Computed values

We ran r2SCAN on an O atom (bonded to 4 Zn; 3.94 Å from the defect) at an O vacancy holding one H (charge +1; as H on metal; the missing O was bonded to 1 Ga and 3 Zn; nearest metals Ga at 1.8 Å, Zn at 2.3 Å, Zn at 2.4 Å, Zn at 2.5 Å and Zn at 3.6 Å) in amorphous Ga-Zn oxide (Ga:Zn = 1:2) (remark: not checked against measurements; a learned potential made the glass; without the cell's charged background, about 0.2 eV higher per unit of positive charge; with the core hole its sign may differ) and found that its ΔE$_B$(O 1s, initial state) with respect to the pristine-film O average is -0.45 eV and its initial-state chemical shift of the O 1s XPS binding energy from the same atom's defect-free value is -0.30 eV.
We ran r2SCAN on an O atom (of a hydroxyl; neighbours Zn at 2.01 Å (which has 4 O), Zn at 2.11 Å (4 O), In at 2.21 Å (6 O); H at 0.975 Å; 0.98 Å from the defect) at interstitial H (charge -1; as a hydroxyl; nearest metals In at 2.4 Å, Zn at 2.5 Å, Zn at 2.5 Å, In at 2.6 Å and Zn at 3.4 Å) in a-InZnO (In:Zn = 1:2) (remark: not checked against measurements; a learned potential made the glass; it may ionize in a larger cell; metals trap two of the electrons, and in HSE06 such forms are almost never as stable as charge +1; without the cell's charged background, about 0.2 eV higher per unit of positive charge; with the core hole its sign may differ) and found that its ΔE$_B$(O 1s, initial state) with respect to the pristine-film O average is 1.21 eV and its initial-state chemical shift of the O 1s XPS binding energy from the same atom's defect-free value is 0.47 eV.
When an O atom (bonded to 3 Ga; 3.44 Å from the defect) at an O vacancy (charge 0; the missing O was bonded to 3 Ga; nearest metals Ga at 1.4 Å, Ga at 1.6 Å, Ga at 2.6 Å, Ga at 3.3 Å and Ga at 3.3 Å) in amorphous Ga-Zn oxide (Ga:Zn = 5:1) is calculated with r2SCAN (remark: not checked against measurements; a learned potential made the glass; includes a lasting rearrangement of the glass; with the core hole its sign may differ), the ΔE$_B$(O 1s, initial state) with respect to the pristine-film O average is -0.18 eV and the initial-state chemical shift of the O 1s XPS binding energy from the same atom's defect-free value is -0.20 eV.
When an O atom (bonded to 2 Ga and 2 Zn; 3.73 Å from the defect) at an O vacancy holding two H (charge 0; as two H on metals; the missing O was bonded to 2 Ga and 1 Zn; nearest metals Ga at 1.7 Å, Ga at 1.9 Å, Zn at 2.0 Å, Zn at 3.0 Å and Ga at 3.1 Å) in a-GaZnO (Ga:Zn = 2:1) is calculated with r2SCAN (remark: not checked against measurements; a learned potential made the glass; with the core hole its sign may differ), the ΔE$_B$(O 1s, initial state) with respect to the pristine-film O average is -0.40 eV and the initial-state chemical shift of the O 1s XPS binding energy from the same atom's defect-free value is -0.01 eV.
We ran r2SCAN on an O atom (bonded to 2 In and 1 Zn; 2.62 Å from the defect) at interstitial H (charge -1; as H on metal; nearest metals Zn at 1.7 Å, In at 1.9 Å, Zn at 2.2 Å, Zn at 3.3 Å and In at 3.5 Å) in amorphous In-Ga-Zn-O (In:Ga:Zn = 5:1:6) (remark: not checked against measurements; a learned potential made the glass; usually not the lowest form at this charge; without the cell's charged background, about 0.2 eV higher per unit of positive charge; with the core hole its sign may differ) and found that its ΔE$_B$(O 1s, initial state) with respect to the pristine-film O average is -0.41 eV and its initial-state chemical shift of the O 1s XPS binding energy from the same atom's defect-free value is -0.36 eV.
We ran r2SCAN on an O atom (bonded to 3 Ga; 2.72 Å from the defect) at an O vacancy (charge +2; the missing O was bonded to 2 Ga and 1 Zn; nearest metals Zn at 2.3 Å, Ga at 2.9 Å, Ga at 2.9 Å, Zn at 3.0 Å and Zn at 3.2 Å) in a-GaZnO (Ga:Zn = 1:5) (remark: not checked against measurements; a learned potential made the glass; includes a lasting rearrangement of the glass; without the cell's charged background, about 0.2 eV higher per unit of positive charge; with the core hole its sign may differ) and found that its ΔE$_B$(O 1s, initial state) with respect to the pristine-film O average is 0.88 eV and its initial-state chemical shift of the O 1s XPS binding energy from the same atom's defect-free value is 0.54 eV.
When an O atom (bonded to 1 In and 3 Zn; to 1 In and 2 Zn without the defect; 3.43 Å from the defect) at an O vacancy holding one H (charge -1; as H on metal; the missing O was bonded to 1 In and 3 Zn; nearest metals Zn at 1.9 Å, Zn at 2.0 Å, Zn at 2.1 Å, In at 2.2 Å and Zn at 3.1 Å) in a-InZnO (In:Zn = 1:3) is calculated with r2SCAN (remark: not checked against measurements; a learned potential made the glass; it may ionize in a larger cell; metals trap two of the electrons, and in HSE06 such forms are almost never as stable as charge +1; without the cell's charged background, about 0.2 eV higher per unit of positive charge; with the core hole its sign may differ), the ΔE$_B$(O 1s, initial state) with respect to the pristine-film O average is -0.43 eV and the initial-state chemical shift of the O 1s XPS binding energy from the same atom's defect-free value is 0.10 eV.
When an O atom (bonded to 1 In and 2 Ga; 3.90 Å from the defect) at an O vacancy holding one H (charge +1; as H on metal; the missing O was bonded to 3 Ga; nearest metals Ga at 1.5 Å, Ga at 1.9 Å, Ga at 3.4 Å, Ga at 3.6 Å and Ga at 3.6 Å) in a-InGaO (In:Ga = 1:5) is calculated with r2SCAN (remark: not checked against measurements; a learned potential made the glass; includes a lasting rearrangement of the glass; without the cell's charged background, about 0.2 eV higher per unit of positive charge; with the core hole its sign may differ), the ΔE$_B$(O 1s, initial state) with respect to the pristine-film O average is 0.18 eV and the initial-state chemical shift of the O 1s XPS binding energy from the same atom's defect-free value is -0.03 eV.
We ran r2SCAN on an O atom (bonded to 3 Ga; 3.68 Å from the defect) at an O vacancy (charge +2; the missing O was bonded to 3 Ga; nearest metals Ga at 1.7 Å, Ga at 2.3 Å, Ga at 2.3 Å, Ga at 3.4 Å and Ga at 3.6 Å) in amorphous In-Ga-Zn-O (In:Ga:Zn = 1:4:1) (remark: not checked against measurements; a learned potential made the glass; without the cell's charged background, about 0.2 eV higher per unit of positive charge; with the core hole its sign may differ) and found that its ΔE$_B$(O 1s, initial state) with respect to the pristine-film O average is -0.07 eV and its initial-state chemical shift of the O 1s XPS binding energy from the same atom's defect-free value is -0.26 eV.
We ran r2SCAN on an O atom (bonded to 4 In; 3.47 Å from the defect) at interstitial H (charge +1; as a hydroxyl; nearest metals In at 2.7 Å, In at 2.7 Å, In at 2.7 Å, In at 3.2 Å and In at 3.2 Å) in amorphous In-Ga-Zn oxide (In:Ga:Zn = 10:1:1) (remark: not checked against measurements; a learned potential made the glass; the structure isn't a minimum in HSE06; without the cell's charged background, about 0.2 eV higher per unit of positive charge; with the core hole its sign may differ) and found that its ΔE$_B$(O 1s, initial state) with respect to the pristine-film O average is 0.42 eV and its initial-state chemical shift of the O 1s XPS binding energy from the same atom's defect-free value is 0.31 eV.
We ran r2SCAN on an O atom (bonded to 4 In; 3.60 Å from the defect) at an O vacancy holding one H (charge -1; as H on metal; the missing O was bonded to 3 In and 1 Ga; nearest metals Ga at 1.7 Å, In at 1.9 Å, In at 2.4 Å, In at 2.5 Å and In at 3.6 Å) in a-InGaO (In:Ga = 3:1) (remark: not checked against measurements; a learned potential made the glass; it may ionize in a larger cell; metals trap two of the electrons, and in HSE06 such forms are almost never as stable as charge +1; without the cell's charged background, about 0.2 eV higher per unit of positive charge; with the core hole its sign may differ) and found that its ΔE$_B$(O 1s, initial state) with respect to the pristine-film O average is -0.04 eV and its initial-state chemical shift of the O 1s XPS binding energy from the same atom's defect-free value is -0.23 eV.
We ran r2SCAN on an O atom (bonded to 3 In and 1 Zn; 3.07 Å from the defect) at an O vacancy (charge 0; the missing O was bonded to 2 In and 1 Zn; nearest metals In at 1.7 Å, In at 1.9 Å, Zn at 2.0 Å, Zn at 2.9 Å and Ga at 3.6 Å) in amorphous In-Ga-Zn-O (In:Ga:Zn = 2:1:2) (remark: not checked against measurements; a learned potential made the glass; with the core hole its sign may differ) and found that its ΔE$_B$(O 1s, initial state) with respect to the pristine-film O average is 0.05 eV and its initial-state chemical shift of the O 1s XPS binding energy from the same atom's defect-free value is 0.01 eV.